DFT (r2SCAN) run on AcAl4 (P-6m2) finished: density = 4.73 g/cm³, energy above competing phases = 65 meV/atom, cohesive energy = 3.86 eV/atom, states at Fermi level = 0.36 per eV per atom
DFT (r2SCAN) run on La6Ce3N10 (R3m) finished: density = 6.96 g/cm³, energy above competing phases = -6 meV/atom, cohesive energy = 5.94 eV/atom
DFT (r2SCAN) run on SrGa4O7 (C2/c) finished: density = 4.65 g/cm³, energy above competing phases = 4 meV/atom, cohesive energy = 5.06 eV/atom
DFT (r2SCAN) run on MgGa4GeP6 (C222) finished: density = 3.73 g/cm³, energy above competing phases = 25 meV/atom, cohesive energy = 3.57 eV/atom
r2SCAN+rVV10 run on LiSrAs (P6_3/mmc) finished: shear modulus = 38 GPa, Young's modulus = 88 GPa
DFT (r2SCAN) run on Sr6Ge2OS (010) surface (P2_1/c) finished: surface energy = 0.54 J/m²
DFT (r2SCAN) run on Ti2ZnBi3 (P-4m2) finished: energy of formation = -0.10 eV per atom
r2SCAN+rVV10 run on V2O5 (C2/m) finished: bulk modulus = 59 GPa [experimental value: V2O5 (Pmmn): bulk modulus = 50 GPa]
r2SCAN+U run on Fe7PtZr8F48 (C2/m) finished: volume = 16.0 Å³ per atom
DFT (r2SCAN) run on ScMgFe2Ir4 (P4/mmm) finished: density = 13.59 g/cm³, energy above competing phases = 43 meV/atom, cohesive energy = 5.89 eV/atom, states at Fermi level = 0.20 per eV per atom
DFT (r2SCAN) run on KNaLaInPb4 (P4/mmm) finished: bulk modulus = 33 GPa
r2SCAN, against HSE06's band edges run on MgGaGeN3 (Cm), C substituting for N finished: defect's donor level, below the conduction-band bottom = 2.96 eV, dopant acceptor level above the valence-band top = 1.75 eV, defect's deepest level, from the nearer band edge = 1.48 eV
a fit to the RPA's screening (on r2SCAN's bands) run on Be5Sb2Te4 (I41/amd) finished: inverse range of the screening = 1.19 Å⁻¹
DFT (r2SCAN) run on Ba3Nb2VO9 (P-3m1) finished: bulk modulus = 151 GPa
DFT (r2SCAN) run on Sc3ZrN4 (001) surface (I4/mmm) finished: surface energy = 1.48 J/m²
DFT (r2SCAN) run on La5Si3 (11-22) surface (P6_3/mcm) finished: surface energy = 0.86 J/m²